We ran LDA on La-doped wurtzite Zn<sub>0.67</sub>Mg<sub>0.33</sub>O with La on 4.17% of cation sites and charge-compensating vacancies on 2.08% of cation sites (zero stress, one Zn<sub>29</sub>Mg<sub>16</sub>La<sub>2</sub>O<sub>48</sub> SQS supercell, coherent switching path through the planar layered-hexagonal structure) (remark: the same calculation in r2SCAN+rVV10 missed its lab check; real films switch at far lower fields) and found that its intrinsic switching field from the maximum slope of the energy path, forward is 9.8 MV/cm and its E<sub>c</sub> (intrinsic, max. path slope, backward) is 9.9 MV/cm.
We ran r2SCAN on AlN (wurtzite), Be content 25% and Ti content 25% of cation sites (zero stress, one Al<sub>24</sub>Be<sub>12</sub>Ti<sub>12</sub>N<sub>48</sub> SQS supercell, coherent switching path through the planar layered-hexagonal structure) (remark: the same calculation in r2SCAN+rVV10 missed its lab check; real films switch at far lower fields) and found that its intrinsic switching field from the maximum slope of the energy path, forward is 13.2 MV/cm and its E<sub>c</sub> (intrinsic, max. path slope, backward) is 11.1 MV/cm.
When AlN (wurtzite), Zn content 12.5% and Sn content 12.5% of cation sites (zero stress, one Al<sub>36</sub>Zn<sub>6</sub>Sn<sub>6</sub>N<sub>48</sub> SQS supercell, coherent switching path through the planar layered-hexagonal structure) is calculated with r2SCAN (remark: the same calculation in r2SCAN+rVV10 missed its lab check; real films switch at far lower fields), the intrinsic switching field from the maximum slope of the energy path, forward is 31.5 MV/cm and the E<sub>c</sub> (intrinsic, max. path slope, backward) is 30.6 MV/cm.
When polar Pca2₁ ZrO<sub>2</sub> with cation-site fractions of 3.12% Al and 3.12% V (unstressed, a single quasi-random Zr<sub>30</sub>AlVO<sub>64</sub> supercell, uniform P reversal in which polar and spacer layers trade places) is calculated with LDA (remark: the same calculation in r2SCAN+rVV10 missed its lab check; real films switch at far lower fields), the intrinsic switching field from the maximum slope of the energy path, forward is 6.9 MV/cm and the E<sub>c</sub> (intrinsic, max. path slope, backward) is 6.5 MV/cm.
When AlN (wurtzite), Mg content 16.7% and Ti content 16.7% of cation sites ((0001)-oriented film at -2% epitaxial strain, biaxial, one Al<sub>32</sub>Mg<sub>8</sub>Ti<sub>8</sub>N<sub>48</sub> special quasirandom structure, uniform switching through the hexagonal layered (h-BN-type) phase) is calculated with r2SCAN+rVV10 (remark: this method missed its lab check; real films switch at far lower fields), the intrinsic switching field from the maximum slope of the energy path, forward is 35.3 MV/cm and the E<sub>c</sub> (intrinsic, max. path slope, backward) is 34.5 MV/cm.
We ran LDA on vacancy-compensated Y-doped Pca2₁ HfO<sub>2</sub>, Y on 12.5% of cation sites and vacancies on 3.12% of O sites ((001) epitaxial film, biaxial strain of +2%, alloy modelled by one Hf<sub>28</sub>Y<sub>4</sub>O<sub>62</sub> SQS, spatially uniform switching where the spacer layers turn polar and the polar layers turn into spacers) (remark: the same calculation in r2SCAN+rVV10 missed its lab check; real films switch at far lower fields) and found that its intrinsic switching field from the maximum slope of the energy path, forward is 19.3 MV/cm and its E<sub>c</sub> (intrinsic, max. path slope, backward) is 5.2 MV/cm.
When the polar Pca2₁ phase of HfO<sub>2</sub> with 12.5 cat.% Ti ((001) epitaxial film, biaxial strain of +2%, alloy modelled by one Hf<sub>28</sub>Ti<sub>4</sub>O<sub>64</sub> SQS, spatially uniform switching where the spacer layers turn polar and the polar layers turn into spacers) is calculated with LDA (remark: the same calculation in r2SCAN+rVV10 missed its lab check; real films switch at far lower fields), the intrinsic switching field from the maximum slope of the energy path, forward is 39.2 MV/cm and the E<sub>c</sub> (intrinsic, max. path slope, backward) is 32.6 MV/cm.
When polar orthorhombic (Pca21) Hf0.5Zr0.5O2 with Sr on 3.12% of the cation sites and compensating vacancies on 1.56% of the O sites ((001) film at -3% biaxial strain, one quasi-random Zr16Hf15SrO63 cell, uniform polarization reversal with oxygen crossing the cation planes, through Pbcm) is calculated with r2SCAN (remark: the same calculation in r2SCAN+rVV10 missed its lab check; real films switch at far lower fields), the intrinsic switching field from the maximum slope of the energy path, forward is 17.6 MV/cm and the E<sub>c</sub> (intrinsic, max. path slope, backward) is 19.6 MV/cm.
We ran LDA on AlN (wurtzite), Ca content 12.5% and Sn content 12.5% of cation sites (zero stress, one Al<sub>36</sub>Ca<sub>6</sub>Sn<sub>6</sub>N<sub>48</sub> SQS supercell, coherent switching path through the planar layered-hexagonal structure) (remark: the same calculation in r2SCAN+rVV10 missed its lab check; real films switch at far lower fields) and found that its intrinsic switching field from the maximum slope of the energy path, forward is 25.0 MV/cm and its E<sub>c</sub> (intrinsic, max. path slope, backward) is 22.8 MV/cm.
We ran PBEsol on ZnO (wurtzite), Li content 4.17% and Al content 4.17% of cation sites (zero stress, one Zn<sub>44</sub>Li<sub>2</sub>Al<sub>2</sub>O<sub>48</sub> SQS supercell, coherent switching path through the planar layered-hexagonal structure) (remark: the same calculation in r2SCAN+rVV10 missed its lab check; real films switch at far lower fields) and found that its intrinsic switching field from the maximum slope of the energy path, forward is 19.1 MV/cm and its E<sub>c</sub> (intrinsic, max. path slope, backward) is 18.0 MV/cm.
We ran LDA on polar orthorhombic (Pca21) HfO2 with Ba on 6.25% of the cation sites and Mo on 6.25% of the cation sites (stress-free, one quasi-random Hf28Ba2Mo2O64 cell, uniform polarization reversal with the polar and spacer layers swapping roles) (remark: the same calculation in r2SCAN+rVV10 missed its lab check; real films switch at far lower fields) and found that its intrinsic switching field from the maximum slope of the energy path, forward is 7.0 MV/cm and its E<sub>c</sub> (intrinsic, max. path slope, backward) is 11.7 MV/cm.
We ran LDA on wurtzite AlN with Ca on 8.33% of the cation sites and Ti on 8.33% of the cation sites ((0001) film at +1% biaxial strain, one quasi-random Al40Ca4Ti4N48 cell, uniform polarization reversal through the layered hexagonal structure) (remark: the same calculation in r2SCAN+rVV10 missed its lab check; real films switch at far lower fields) and found that its intrinsic switching field from the maximum slope of the energy path, forward is 25.2 MV/cm and its E<sub>c</sub> (intrinsic, max. path slope, backward) is 23.8 MV/cm.
We ran r2SCAN+rVV10 on polar orthorhombic (Pca21) Hf0.5Zr0.5O2 with Ce on 12.5% of the cation sites ((001) film at -2% biaxial strain, one quasi-random Hf14Zr14Ce4O64 cell, uniform polarization reversal with oxygen crossing the cation planes, through Pbcm) (remark: this method missed its lab check; real films switch at far lower fields) and found that its intrinsic switching field from the maximum slope of the energy path, forward is 15.8 MV/cm and its E<sub>c</sub> (intrinsic, max. path slope, backward) is 15.1 MV/cm.
When the polar Pca2₁ phase of Hf<sub>0.75</sub>Zr<sub>0.25</sub>O<sub>2</sub> with 6.25 cat.% Ge (unstressed, a single quasi-random Hf<sub>23</sub>Zr<sub>7</sub>Ge<sub>2</sub>O<sub>64</sub> supercell, uniform P reversal in which polar and spacer layers trade places) is calculated with PBEsol (remark: the same calculation in r2SCAN+rVV10 missed its lab check; another path to the same state is lower; real films switch at far lower fields), the intrinsic switching field from the maximum slope of the energy path, forward is 10.3 MV/cm and the E<sub>c</sub> (intrinsic, max. path slope, backward) is 10.8 MV/cm.
We ran LDA on wurtzite GaN with Sr on 8.33% of the cation sites and Si on 8.33% of the cation sites (stress-free, one quasi-random Ga40Sr4Si4N48 cell, uniform polarization reversal through the layered hexagonal structure) (remark: the same calculation in r2SCAN+rVV10 missed its lab check; real films switch at far lower fields) and found that its intrinsic switching field from the maximum slope of the energy path, forward is 45.2 MV/cm and its E<sub>c</sub> (intrinsic, max. path slope, backward) is 47.2 MV/cm.
We ran LDA on polar orthorhombic (Pca21) Hf0.75Zr0.25O2 with Y on 12.5% of the cation sites and compensating vacancies on 3.12% of the O sites (stress-free, one quasi-random Hf21Zr7Y4O62 cell, uniform polarization reversal with oxygen crossing the cation planes, through Pbcm) (remark: the same calculation in r2SCAN+rVV10 missed its lab check; real films switch at far lower fields) and found that its intrinsic switching field from the maximum slope of the energy path, forward is 23.7 MV/cm and its E<sub>c</sub> (intrinsic, max. path slope, backward) is 29.9 MV/cm.
When polar orthorhombic (Pca21) HfO2 with Sn on 6.25% of the cation sites ((001) film at +2% biaxial strain, one quasi-random Hf30Sn2O64 cell, uniform polarization reversal with the polar and spacer layers swapping roles) is calculated with r2SCAN+rVV10 (remark: this method missed its lab check; the path passes a structure below both polar states; real films switch at far lower fields), the intrinsic switching field from the maximum slope of the energy path, forward is 34.3 MV/cm and the E<sub>c</sub> (intrinsic, max. path slope, backward) is 27.2 MV/cm.
We ran LDA on vacancy-compensated La-doped Pca2₁ HfO<sub>2</sub>, La on 6.25% of cation sites and vacancies on 1.56% of O sites ((001)-oriented film at -1% epitaxial strain, biaxial, one Hf<sub>30</sub>La<sub>2</sub>O<sub>63</sub> special quasirandom structure, uniform switching through the Pbcm phase, oxygen ions passing through the cation planes) (remark: the same calculation in r2SCAN+rVV10 missed its lab check; real films switch at far lower fields) and found that its intrinsic switching field from the maximum slope of the energy path, forward is 19.3 MV/cm and its E<sub>c</sub> (intrinsic, max. path slope, backward) is 18.5 MV/cm.
When AlN (wurtzite), Mg content 8.33% and Ti content 8.33% of cation sites ((0001)-oriented film at -2% epitaxial strain, biaxial, one Al<sub>40</sub>Mg<sub>4</sub>Ti<sub>4</sub>N<sub>48</sub> special quasirandom structure, uniform switching through the hexagonal layered (h-BN-type) phase) is calculated with r2SCAN (remark: the same calculation in r2SCAN+rVV10 missed its lab check; real films switch at far lower fields), the intrinsic switching field from the maximum slope of the energy path, forward is 39.2 MV/cm and the E<sub>c</sub> (intrinsic, max. path slope, backward) is 38.0 MV/cm.
When GaN (wurtzite), Zn content 8.33% and Zr content 8.33% of cation sites ((0001)-oriented film at 0% epitaxial strain, biaxial, one Ga<sub>40</sub>Zn<sub>4</sub>Zr<sub>4</sub>N<sub>48</sub> special quasirandom structure, uniform switching through the hexagonal layered (h-BN-type) phase) is calculated with r2SCAN (remark: the same calculation in r2SCAN+rVV10 missed its lab check; real films switch at far lower fields), the intrinsic switching field from the maximum slope of the energy path, forward is 36.5 MV/cm and the E<sub>c</sub> (intrinsic, max. path slope, backward) is 36.2 MV/cm.
When wurtzite ZnO with Na on 4.17% of the cation sites and In on 4.17% of the cation sites (stress-free, one quasi-random Zn44Na2In2O48 cell, uniform polarization reversal through the layered hexagonal structure) is calculated with PBEsol (remark: the same calculation in r2SCAN+rVV10 missed its lab check; real films switch at far lower fields), the intrinsic switching field from the maximum slope of the energy path, forward is 15.9 MV/cm and the E<sub>c</sub> (intrinsic, max. path slope, backward) is 15.4 MV/cm.
We ran LDA on GaN (wurtzite), Ca content 16.7% and Zr content 16.7% of cation sites ((0001)-oriented film at -2% epitaxial strain, biaxial, one Ga<sub>32</sub>Ca<sub>8</sub>Zr<sub>8</sub>N<sub>48</sub> special quasirandom structure, uniform switching through the hexagonal layered (h-BN-type) phase) (remark: the same calculation in r2SCAN+rVV10 missed its lab check; real films switch at far lower fields) and found that its intrinsic switching field from the maximum slope of the energy path, forward is 30.4 MV/cm and its E<sub>c</sub> (intrinsic, max. path slope, backward) is 34.8 MV/cm.
We ran r2SCAN on polar Pca2₁ HfO<sub>2</sub> with cation-site fractions of 6.25% Si and 6.25% Sn (unstressed, a single quasi-random Hf<sub>28</sub>Si<sub>2</sub>Sn<sub>2</sub>O<sub>64</sub> supercell, uniform P reversal in which polar and spacer layers trade places) (remark: the same calculation in r2SCAN+rVV10 missed its lab check; the polar phase is strongly distorted; real films switch at far lower fields) and found that its intrinsic switching field from the maximum slope of the energy path, forward is 5.5 MV/cm and its E<sub>c</sub> (intrinsic, max. path slope, backward) is 5.8 MV/cm.
We ran LDA on polar orthorhombic (Pca21) HfO2 with Sc on 6.25% of the cation sites and compensating vacancies on 1.56% of the O sites ((001) film at +1% biaxial strain, one quasi-random Hf30Sc2O63 cell, uniform polarization reversal with oxygen crossing the cation planes, through Pbcm) (remark: the same calculation in r2SCAN+rVV10 missed its lab check; real films switch at far lower fields) and found that its intrinsic switching field from the maximum slope of the energy path, forward is 18.5 MV/cm and its E<sub>c</sub> (intrinsic, max. path slope, backward) is 18.4 MV/cm.